Calculated properties

HSE06 run on FrK2TaO4 (I-42m, tetragonal) finished: mean atomic volume = 22 Å^3/atom
PET-OMAD-S (machine-learned potential) run on TiSn (P63/mmc), on the lattice of TiGe (remark: without LO-TO splitting) finished: top zone-centre optical mode = 378 cm⁻¹
PBEsol run on GaAl4N5 (I-4, tetragonal) finished: single-crystal elastic constant C33 = 284.7 GPa, single-crystal elastic constant C44 = 173.8 GPa, Voigt-Reuss-Hill Poisson ratio ν_VRH = 0.255, empirical Vickers hardness estimate = 17.57 GPa, longitudinal sound velocity v_l (polycrystalline) = 9.578 km/s, shear sound speed (polycrystalline) = 5.489 km/s
PBEsol run on Rb2OsO2F4 (C2/m, monoclinic), [010], [100] shear strain component = +2.25% finished: E_strain = 0.385 meV atom⁻¹, shear component of the stress tensor = 0.334 GPa
PBEsol run on AgBa2ReO6 (Fm-3m, cubic) finished: longitudinal sound velocity v_l (polycrystalline) = 4.325 km/s, shear sound speed (polycrystalline) = 1.807 km/s, Debye temperature derived from elastic moduli = 248.2 K
MACE-MPA-0 (machine-learned potential) run on Ga2NSb (Pmc2_1, orthorhombic) (remark: doubtful: it relaxed to a cell whose proportions differ from the given one's by over 8%; without LO-TO splitting) finished: top zone-centre optical mode = 368 cm⁻¹
BEEF-vdW run on Ca3AgSn2 (P4/mmm) finished: density of states N(E) averaged over approximately E_F ± 0.2 eV = 0.485 states/eV per atom
PBE0+SOC run on Al2GeS (I-42d, tetragonal), (110) in-plane biaxial strain of -0.5% (remark: without LO-TO splitting) finished: top zone-centre optical mode = 406 cm⁻¹
vdW-DF3-opt2 run on TiHfSb (I4mm) finished: density of states N(E) averaged over approximately E_F ± 0.2 eV = 1.027 states/eV per atom, average Fermi velocity = 2.361 10⁵ m/s
PET-OMat-S (machine-learned potential) run on Nb2RhSi2 (P4/mbm) finished: formation energy from the elements = -0.7 eV atom⁻¹
PET-OMAD-S (machine-learned potential) run on MgLaCu2 (Fm-3m, cubic), (111) in-plane biaxial strain of +2.4% finished: mean atomic volume = 20 Å^3/atom
PBEsol run on EuCa2Zn2 (Cmmm, orthorhombic) finished: calculated bandgap = 0.0 eV
PBEsol+DMFT run on La2Mn4AlGa3C2 (I4mm) finished: calculated bandgap = 0.0 eV
PBEsol run on W3Ge4 (I4/mmm) finished: lowest q = 0 optical phonon frequency ν_opt (minus sign if imaginary) = 108.6 cm⁻¹
WC run on Hf2TaAl (P4/mmm) finished: density of states N(E) averaged over approximately E_F ± 0.2 eV = 1.099 states/eV per atom, average Fermi velocity = 2.834 10⁵ m/s
r2SCAN run on NiTe2 (Pa-3) finished: density = 7.966 g/cm^3, mean nearest-neighbor separation = 2.638 Å, unit-cell parameter a = 6.397 Å, mean bond length between the Ni site and its 6 nearest neighbours = 2.638 Å; vs expt.: a = 6.374 Å (pyrite, synthesized under high pressure); NiTe2 (hexagonal, P-3m1): density = 7.575 g/cm³ (300 K)